According to LDA, S3SeW2 (P3m1, trigonal) has a mean atomic volume of 17.7 Å³ per atom.

According to SevenNet-0 (machine-learned potential), Li3Cu intermetallic (Pm-3m, cubic) has a bulk modulus of 30 GPa.